{"formula": "Al1 As1 O4", "sg": "Cmmm", "xc": "DFT-PBEsol", "me* [m_0]": 0.28}
{"formula": "Ge1 Si5 Sn2", "sg": "Pmm2", "xc": "DFT-r2SCAN", "remark": "doubtful: the gap is so narrow that the bands may be inverted", "me* [m_0]": 0.28}
{"formula": "Al1 Cl5 Cs2", "sg": "I4mm", "xc": "AM05", "me* [m_0]": 0.56}
{"formula": "Mg2SeBr2", "sg": "P-3m1", "xc": "TM", "me* [m_0]": 0.42}
{"formula": "AuInS2", "sg": "P-4m2", "xc": "DFT-HSE06", "me* [m_0]": 0.06}
{"formula": "In2 Na1 Sb1 Te2", "sg": "I-4m2", "xc": "LAK", "me* [m_0]": 0.10}
{"formula": "C6 Ge2 Hf1 Ti3", "sg": "P3m1", "xc": "DFT-r2SCAN", "remark": "doubtful", "me* [m_0]": 0.83}
{"formula": "As1 Be1 Ge2 Mg1 P3", "sg": "P1", "xc": "DFT-PBEsol", "me* [m_0]": 0.22}
{"formula": "Li3 S1 Se3 Ta1", "sg": "R3m", "xc": "DFT (LDA)", "remark": "doubtful", "me* [m_0]": 1.23}
{"formula": "As1 H1 Na2", "sg": "I4mm", "xc": "MS2", "me* [m_0]": 0.21}
{"formula": "Pb4 S1 Se4 Sr1", "sg": "Immm", "xc": "DFT-HSE06", "remark": "doubtful", "me* [m_0]": 0.22}
{"formula": "Si5 Sn1", "sg": "C2/m", "xc": "optB88-vdW", "me* [m_0]": 0.28}
{"formula": "Ag2HgSnSe3S", "sg": "Cm", "xc": "DFT-HSE06", "me* [m_0]": 0.08}
{"formula": "Zn2SnS2Se", "sg": "P3m1", "xc": "HSEsol", "me* [m_0]": 0.20}
{"formula": "K2 P1 Rb1 S4", "sg": "I-42m", "xc": "DFT-HSE06", "me* [m_0]": 0.78}
{"formula": "Au4 Br3 I1 S4", "sg": "P1", "xc": "optB88-vdW", "me* [m_0]": 0.58}
{"formula": "Ag2 Ga1 In1 O4", "sg": "R-3m", "case": "SL with (m, n) = (1, 1)", "xc": "DFT (LDA)", "me* [m_0]": 0.30}
{"formula": "Cl4 Pd1 Rb2", "sg": "P4/mmm", "case": "at the lattice parameters of K2PdCl4", "xc": "optB88-vdW", "me* [m_0]": 0.92}
{"formula": "Cd1 Se3 Te1 Zn3", "sg": "R3m", "xc": "DFT (LDA)", "me* [m_0]": 0.07}
{"formula": "BaBiAsO6", "sg": "P312", "xc": "DFT-PBEsol", "me* [m_0]": 0.47}
{"formula": "Hf3 S5 Se1", "sg": "Cm", "xc": "TASK", "remark": "doubtful", "me* [m_0]": 0.63}
{"formula": "Be1 Mg2 Se4 Zn1", "sg": "I-42m", "xc": "DFT (LDA)", "me* [m_0]": 0.18}
{"formula": "Cl1 Na1 Pb1 Se1", "sg": "R3m", "xc": "DFT (LDA)", "me* [m_0]": 0.31}
{"formula": "Br2 H1 Y1", "sg": "P63/mmc", "xc": "LDA+U", "me* [m_0]": 0.93}
{"formula": "Hg1 O8 W2 Zn3", "sg": "P1", "xc": "DFT-r2SCAN", "me* [m_0]": 0.67}
{"formula": "Cd1 Hg2 S4 Zn1", "sg": "Cm", "xc": "DFT-r2SCAN", "me* [m_0]": 0.09}
{"formula": "Au2 Cl3 I1 K2", "sg": "Cm", "xc": "DFT-HSE06", "me* [m_0]": 0.48}
{"formula": "O2 S4 Sr1 Ta2", "sg": "C2", "xc": "rMS-RPBEl", "remark": "doubtful", "me* [m_0]": 1.57}
{"formula": "Hg3 S4 Sn1", "sg": "P-43m", "xc": "DFT-PBEsol", "remark": "doubtful: the gap is so narrow that the bands may be inverted", "me* [m_0]": 0.28}
{"formula": "Ga1 N6 Sc2 Y3", "sg": "C2/m", "xc": "DFT-r2SCAN", "remark": "doubtful", "me* [m_0]": 0.31}
{"formula": "In2 Mg1 O6 Si1", "sg": "R3", "xc": "rVV10", "me* [m_0]": 0.29}
{"formula": "Al1 Na1 S1 Te1", "sg": "I212121", "xc": "DFT-r2SCAN", "me* [m_0]": 0.30}